* rutile titanium dioxide, Fe_Ti defect, overall spin moment 5 μB when the defect charge is -1, 4 μB when it is -2: HSE06 (remark: the carrier changes its orbital on the way; depends on the cell's size; from an extrapolated curve; such barriers missed their lab check, and real ones can be far lower) classical electron capture barrier at charge -1 from the configuration coordinate diagram 0.00 eV
* the aqueous cleavage of the Ti-O bond of Ti(OH)3-OTi(OH)3 (a cluster model of TiO2) by acid hydrolysis with H3O⁺, 3 further explicit waters, etchant at 1 mol/L, hydrolysis: B3LYP-D4/C-PCM (remark: this method missed its lab check; the metal has fewer neighbors than in many solids, so may react far more easily than its film; the metal may hold too few waters; ωB97M-V's barriers on metals are below measured ones; forms with a further bridge, which can be much lower, were left out) increase in Gibbs energy at 25 °C across the pair of points setting the barrier in ωB97M-V 50.1 kJ mol⁻¹
* first intermediate species in the splitting of the Si–O linkage of SiF₃–OSi(OH)₃ (a molecular cluster model of SiO₂) by HF attack in water, 4 further explicit waters, etchant at 1 mol/L, associative path; at this point: adduct: ωB97M-V/SMD//B3LYP-D4 Wiberg bond order (WBO) of the silicon–oxygen bond to the leaving group 0.68, central Si atomic charge (IAO) 2.05 e, IAO partial charge of the leaving oxygen atom -1.03 e
* OH-terminated α-cristobalite SiO₂(101) with 4.9 single Si-OH groups per nm², band of the bend of OH bonded to Si (mixed with the Si-O stretch of OH bonded to Si; motion of the slab's own bonds; the 3rd highest in wavenumber of 3 such; one mode per cell) at the reacting site before the step B-O-H* + HfCl4 → B-O-HfCl3* + HCl (earlier: BCl3 binds at O-H and loses Cl as HCl, then H2O replaces the grafted group's Cl with OH, releasing HCl (twice)), 1.6 nm² surface cell: r²SCAN+rVV10 contrib. of named motion to band 47 %
* zinc-blende gallium arsenide, Na_Ga defect, overall spin moment 1 μB when the defect charge is -1, 0 μB when it is -2: r2SCAN (remark: this method missed its lab check) (-/2-) double acceptor level above the valence band 0.37 eV, (-/2-) double acceptor level below the conduction band 0.59 eV
* amorphous gallium-zinc oxide (5:1 Ga:Zn), O atom (bonded to 3 Ga at 1.84 to 1.99 Å), pristine, quenched model 7: LAK on r²SCAN geometries (remark: such values missed their lab check; a learned potential made the glass) ¹⁷O QCC (C_Q) 4.79 MHz
* elementary step HCOOH* → HCO* + OH* over Ru(101̄5) in the presence of 5.9 preadsorbed C₂H₅ species per nm², supercell area of 1.35 nm²: r²SCAN+rVV10//rev-vdW-DF2 (remark: the same calculation in rev-vdW-DF2 missed its lab check on clean surfaces' barriers; the layer rearranges into a higher form than its reference, and a lower one may exist; the layer has a lower arrangement that the search missed; the barrier may be too high, as the path starts above the reactants' lowest state; the search may have missed a lower arrangement of the layer) activation energy from the adsorbed reactant 0.68 eV
* amorphous Ga-Zn oxide (Ga:Zn = 2:1), Ga atom (bonded to 4 O at 1.80 to 1.87 Å), defect-free, quenched sample 3: LAK on r²SCAN geometries (remark: such values missed their lab check; a learned potential made the glass) ⁷¹Ga quadrupole coupling constant (C_Q) 17.2 MHz
* 4H-silicon carbide, S_C-Vac_Si associate, 4H polytype, charge 0, spin 1, on the hexagonal site of C and the hexagonal site of Si, about Cs symmetry, nucleus: Si with 4 C at 1.83 to 1.91 Å, 1.83 Å from the atom with the most spin, mean of 2 alike, the lower in isotropic coupling's size of 2 such: r²SCAN on HSE06 geometries net spin within the atom's Voronoi cell 0.006 electrons
* gas-phase ligand metathesis Pt(acac)2 + SiCl₄ → Pt(acac)Cl + SiCl₃OC(CH₃)(CHC(CH₃)(O)), acac: acetylacetonate: ωB97M-V//ωB97X-D3(BJ) (remark: not checked against measurements) ΔH_rxn at 298 K 124.1 kJ mol⁻¹, Gibbs free energy of reaction at 100 °C and 1 bar 99.9 kJ mol⁻¹, Gibbs free energy of reaction at 200 °C and 1 bar 93.7 kJ mol⁻¹, Gibbs free energy of reaction at 300 °C and 1 bar 87.6 kJ mol⁻¹, Gibbs free energy of reaction at 400 °C and 1 bar 81.4 kJ mol⁻¹
* amorphous Si₂N₂O with one added Au atom, total cell charge +1, mean over cells of the lowest-energy site: r2SCAN (remark: this method missed its lab check; a learned potential made the glass) distance between Au and the closest atom 2.06 Å
* amorphous gallium-zinc oxide (1:5 Ga:Zn), O atom (bonded to 1 Ga and 2 Zn; to 1 Ga and 3 Zn without the defect; 2.91 Å from the defect) at an O vacancy (charge +2; the missing O was bonded to 4 Zn; nearest metals Zn at 1.9 Å, Zn at 2.0 Å, Zn at 2.3 Å, Zn at 2.4 Å and Ga at 2.9 Å): LAK on r²SCAN geometries (remark: such values missed their lab check; a learned potential made the glass) ¹⁷O QCC (C_Q) 4.43 MHz
* the aqueous cleavage of the Ge-O bond of Ge(GeH3)3-OGeH3 (a cluster model of germanium's native oxide) by HF, 3 further explicit waters, etchant at 1 mol/L, associative path: ωB97M-V/C-PCM//B3LYP-D4 (remark: this method missed its lab check; the change with temperature is unreliable; rough, as its top isn't a saddle) log10 of the reaction rate per bond in 1/s from the Eyring equation at 80 °C with 1 M etchant -4.4
* clean TiN(100) surface, ordered monolayer of the phosphonic acid C7H9O3P (R-PO(OH)2 → RPO3H* + ½ H2, R = benzyl), 4.48 molecules/nm², 2 per cell: r²SCAN+rVV10 on rev-vdW-DF2 geometries (remark: this kind of calculation missed its lab check; such changes were mostly too negative) work function shift ΔΦ on coating 0.74 eV
* amorphous InGaZnO₄ with 6.9 OH/nm², band of the bend of OH bonded to two Zn (the higher in wavenumber of 2 such; one mode per cell) at the reacting site after the step O-H* + O-WF5* → (O)2WF4* + HF (earlier: WF6 binds at O-H and loses F as HF), 1.2 nm² surface cell: rev-vdW-DF2 (remark: not checked against measurements; one small patch, and a learned potential made the glass; the product may have lower forms) infrared band strength per cell for out-of-plane polarisation 1.9 km/mol
* amorphous Ta₅₀Si₂₀N₃₀ with one added P atom, geometry-optimized from the largest cavities, site average: r2SCAN (remark: a learned potential made the glass) atoms-in-molecules (AIM) charge on P at the saddle of the easiest diffusion jump -1.40 e, Bader atomic volume of P at the saddle point of the lowest-barrier jump 18.8 Å^3, on-site magnetic moment of phosphorus at the saddle point of the lowest-activation-energy hop 0 μ_B, nearest-neighbour distance of P at the saddle point of the lowest-barrier hop 2.29 Å
* glassy SiO_x at x = 1.75 (Si₄₀O₇₀ structural model), reaction Si-O + HCl → Si-Cl + H-O of one molecule with one Si-O bond, a single typical 1.63 Å bond between the attacked Si (bound to 4 O) and the leaving O (bound to 2 Si, bond angle 137°): PBE0-D3(BJ) on r²SCAN+rVV10 geometries (remark: the same calculation in r2SCAN+rVV10 missed its lab check on reaction energies; the glass is a bond-switching model) energy of reaction from the separated gas molecule and glass, negative when energetically favored 0.93 eV
* gaseous Rh(C2H4)2(PH2): ωB97X-D3(BJ) dipole moment μ 2.02 D
* c-boron nitride, Mg_B-Hᵢ associate, charge -2, Cs symmetry, local vibrational mode: the 2nd highest of 3, a bend or wag of H across its bond to B: r2SCAN fractional contribution of the defect's hydrogen atom to the kinetic energy of the mode 0.96, angle between ⟨100⟩ and the displacement of the defect H atom 20 °
* monoclinic gallium oxide, S_O-S_O associate, charge +1, spin 1/2, on the O site with 3 Ga at a mean 1.91 Å and the O site with 3 Ga at a mean 1.91 Å, about Ci symmetry, nucleus: S with 3 Ga at 2.22 to 2.36 Å and 1 S at 2.44 Å, part of the defect and with the most spin, mean of 2 alike: DD-PBE0 on HSE06 geometries (remark: this charge is never the stable one) C_Q(³³S) -20.0 MHz, net spin within the atom's Voronoi cell 0.370 electrons
* amorphous gallium-zinc oxide (1:2 Ga:Zn), Ga atom (bonded to 4 O; 3.60 Å from the defect) (the lower in shift of 2 such) at an O vacancy holding one H (charge +1; as H on metal; the missing O was bonded to 1 Ga and 3 Zn; nearest metals Ga at 1.8 Å, Zn at 2.3 Å, Zn at 2.4 Å, Zn at 2.5 Å and Zn at 3.6 Å): r2SCAN (remark: not checked against measurements; a learned potential made the glass; without the cell's charged background, about 0.2 eV higher per unit of positive charge; with the core hole its sign may differ) Ga 1s binding energy shift in the initial-state approximation, relative to the Ga mean in the pristine film 0.28 eV, defect-induced initial-state shift in the Ga 1s binding energy of the same atom 0.04 eV
* aqueous cleavage of the Si-Si bond of Si(OH)3-SiH2CH3 (a cluster model of carbon-doped silicon) by F⁻, 3 extra explicit H2O, [etchant] = 1 M, associative alternative to the lowest pathway found: DLPNO-CCSD(T)/CBS//B3LYP-D4 plus ωB97M-V/SMD solvation (remark: this method missed its lab check) overall free-energy barrier ΔG‡ (25 °C, largest climb from the reactants or any earlier minimum) 76.3 kJ mol⁻¹
* pristine Ge(100) in the p(2×2) buckled-dimer reconstruction after an uptake of 1.6 O atoms nm⁻², recoil ejection of GeO from the surface, outward-normal kick to the whole GeO group incl. shared ligands, 3 Ge-Ge, 1 Ge-O and 1 O-Ge bonds to the surface, Ge 0.82 Å below the highest atom, 1.28 nm² cell, 0 K, single trajectory at 6.565 eV recoil: r²SCAN molecular dynamics potential energy gained by the system at time 14.96 fs 1.23 eV, potential energy gained by the system at time 30.94 fs 2.43 eV, potential energy gained by the system at time 51.82 fs 2.59 eV, potential energy gained by the system at time 75.73 fs 3.09 eV, potential energy gained by the system at time 101.35 fs 4.23 eV, potential energy gained by the system at time 135.63 fs 5.31 eV
* disilicon dinitride oxide (Si₂N₂O) (space group Cmc2₁), Al_Si-P_Si associate, charge -1, spin 1/2, about C1 symmetry, nucleus: Al with 1 O at 1.78 Å and 3 N at 1.82 to 1.84 Å, part of the defect, 2.9 Å from the atom with the most spin: HSE06 (remark: this charge is never the stable one; the isotropic part lacks core polarization) ²⁷Al principal hyperfine constant A_ii (smallest in magnitude) -9.21 MHz, principal ²⁷Al hyperfine coupling of second-largest magnitude -9.99 MHz, largest-magnitude principal component of A(²⁷Al) -10.4 MHz
* hydroxylated m-ZrO₂(001) slab with 7.5 bridge-bonded OH per nm² of surface, C atom (in C9H17N2Zr; bonded to 3 H and N; C-N 1.47 Å; one of 2 alike) of the adsorbed product of the step O-H* + ZrCp(NMe2)3 → O-Zr(C5H5)(NMe2)2* + HNMe2, at a coverage of 0.93/nm²: r²SCAN ΔSCF on r²SCAN+rVV10 geometries (remark: its lab check passed, but had no case like this; the product may have lower forms) BE(C 1s) relative to E_vac of the surface prior to adsorption (single-line experimental calibration) 290.39 eV
* the reaction cyclo[CCH(O)CHCHCH]* → cyclo[C(O)CCHCHCH]* + H* on Cu(111): rev-vdW-DF2 breaking C-H bond distance at the TS 1.53 Å, magnitude of the TS imaginary frequency with the slab atoms held fixed 798 1/cm, net charge on the adsorbate at the saddle point (Bader partitioning) -0.95 e, ΔE_ZPE‡ for the forward reaction -0.18 eV
* cubic gallium phosphide, Si_Ga-Vac_P associate, charge -1, spin 1/2, about C1 symmetry, nucleus: Ga with 3 P at 2.39 to 2.41 Å, with the most spin: PBEsol on HSE06 geometries (remark: a lower, rearranged state exists; the isotropic part lacks core polarization) ⁶⁹Ga isotropic hyperfine coupling 1936 MHz, axial hyperfine coupling constant b of ⁶⁹Ga (with A∥ = a + 2b) 57.8 MHz
* bixbyite In2O3 (space group Ia-3), Al on In's site next to Zn on In's site, charge 0, spin 1/2, on the In site with 6 O at a mean 2.18 Å and the In site with 6 O at a mean 2.19 Å, about C1 symmetry, nucleus: In with 6 O at 2.13 to 2.27 Å, 4.89 Å from the atom with the most spin: r²SCAN on HSE06 geometries (remark: a lower, rearranged state exists; the sign means little, as η is near 1) C_Q(¹¹⁵In) -91.9 MHz
* Si(100)-(2×1), with one H on each dimer atom, reaction Si-H* + Mg(EtCp)2 → Si-Mg(EtCp)* + EtCpH (ligand exchange on a hydrogen-ended surface), 1.18 nm² cell: r²SCAN+rVV10 saddle-point distance R(H···C) of the bond formed in the reaction 1.45 Å, saddle-point distance R(Mg···Si) of the bond formed in the reaction 3.00 Å, saddle-point distance R(Si···H) of the bond broken in the reaction 1.78 Å, Mg-C distance at the transition state (a bond that the reaction breaks, shortest of 5) 2.33 Å, Mg-C distance at the transition state (a bond that the reaction breaks, longest of 5) 3.12 Å, lower bound on the magnitude of the unstable-mode frequency at the transition state 837 1/cm
* adsorbate-free Mo(110), band of the bend of CH bonded to two C and two Mo (mixed with the C-C stretch of C bonded to three C and Mo; one mode per cell) at the reacting site after the step Pt(MeCp)Me3 → Pt(MeCp)Me2* + Me*, 1.1 nm² surface cell: PBEsol (remark: not checked against measurements; other bonds also changed, which the equation doesn't show; the product may have lower forms) infrared band strength per cell for out-of-plane polarisation 1.0 km/mol
* diamond (carbon), Mg_C-O_C associate, charge +2, spin 1, about C3v symmetry, nucleus: Mg with 1 O at 1.77 Å and 11 C at 1.87 to 2.57 Å, part of the defect, 1.87 Å from the atom with the most spin: DD-PBE0 on HSE06 geometries (remark: the isotropic part lacks core polarization) A_iso(²⁵Mg) 14.1 MHz, anisotropic ²⁵Mg hyperfine coupling constant b (A∥ = a + 2b) 3.39 MHz
* an O vacancy in amorphous In-Mg oxide (In:Mg = 5:1), Fermi level at the conduction band minimum, against ½O2: HSE06 (relaxed in HSE06) (remark: a learned potential made the glass; not checked against measurements; some of its traps are shallow in r2SCAN, and may ionise in a larger cell) formation energy spread (1σ) over sites at charge 0 0.39 eV